Computed values

Within DFT (r2SCAN), a Ti dopant on a Si site (TiSi) in NiSi<sub>2</sub> (Fm-3m) (remark: not checked against measurements) is found to have a defect formation energy of dissolved Ti, chemical potentials fixed by bulk Ti and bulk Si of -0.66 eV.

Within r²SCAN ΔSCF on r²SCAN+rVV10 geometries, a C atom (in a molecule with no bond to the surface; bonded to 2 N) of intact adsorbed 1,3-dimethylimidazol-2-ylidene on SiO<sub>2</sub>(101) (α-cristobalite, OSiMe3: 2.4 nm⁻², OH: 2.4 nm⁻²) (coverage 0.61 per nm²) (remark: not checked against measurements; one of several forms of this termination) is found to have a ΔE<sub>B</sub>(C 1s) relative to C bonded to 2 N in gas-phase IMe of 0.23 eV, an initial-state part of the C 1s shift (relative to C bonded to 2 N in gaseous IMe) of 1.09 eV and a final-state (screening) part of the C 1s shift (relative to C bonded to 2 N in gaseous IMe) of -0.86 eV.

Within DFT-PBEsol, randomly placed Ge atoms on Cu sites in Cu (Fm-3m) (2.9 per 100 lattice sites) is found to have an RMS atomic displacement from lattice sites of 0.03 Å and a largest eigenvalue of the strain tensor relative to the volume-matched perfect crystal, in any cell, accurate to within 2 points of 0.4 %.

The removal of one surface atom as Ge(g) on Ge(110) whose top Ge atoms each carry one H, after 26.5 O per nm² have adsorbed (1.36 nm² cell) was studied in HSE06//r²SCAN+rVV10 (remark: not checked against measurements; a rebuilt layer, which a real surface needn't reach; an upper bound), where its ΔE<sub>removal</sub> at the most favorable site found, with any ligands drawn from the surface equals 4.47 eV.

Ga on Hf's site next to La on Zr's site in HfZrO4 (Pc) (polar orthorhombic phase, Hf and Zr in alternate (001) planes, charge -1, spin 1/2, about C1 symmetry, nucleus: La with 8 O at 2.32 to 2.78 Å, part of the defect, 4.43 Å from the atom with the most spin) was studied in DD-PBE0 on HSE06 geometries (remark: this charge is never the stable one; the isotropic part lacks core polarization), where its isotropic part of the ¹³⁹La hyperfine tensor equals 58.0 MHz and its anisotropic ¹³⁹La hyperfine coupling constant b (A∥ = a + 2b) equals 23.3 MHz.

Within LAK on r²SCAN geometries, Hg-substituted InP (F-43m, 1.56% Hg occupancy on the In site, 3.1×10²⁰ cm⁻³) (periodic array of neutral dopants, at the undoped r2SCAN+rVV10 lattice, no spin-orbit coupling) (remark: the same calculation in HSE06 missed its lab check) is found to have an absorption-edge blueshift of 0.125 eV, a hole effective mass from the plasma frequency of 0.591 m_e and a Drude plasma frequency of 0.846 eV.

Within rev-vdW-DF2, the reaction CH3C(CH)NH2* → CH3C(C)NH2* + H* on Co/Si-terminated CoSi2(110) (remark: this method missed its lab check) is found to have an activation energy (E<sub>a</sub>) relative to the adsorbed reactant state of 1.33 eV.

Within r²SCAN ΔSCF on r²SCAN+rVV10 geometries, a C atom (in C5H7O2; bonded to 3 H and C; one of 2 alike) of reacted acetylacetone (enol) (split into C5H7O2 (on In) and H (on O)) on hydroxylated bixbyite In<sub>2</sub>O<sub>3</sub>(111) substrate with 3.4 × 10¹⁴ bridging OH groups/cm² (coverage 0.56 per nm²) (remark: other products may be lower) is found to have an E<sub>B</sub>(C 1s) (adsorbate-free surface E<sub>vac</sub> = 0, calibrated to one experimental line) of 289.40 eV.